Calculated properties

| formula | symmetry | case | functional | remark | ΔV per Y atom vs. the undoped host [Å^3] |
|---|---|---|---|---|---|
| Cu | Fm-3m | ordered alloy with Y on 1 of 16 Cu sites, neutral Cu15Y cell of symmetry Im-3m | r²SCAN | good to about 1 Å³ | 17.3 |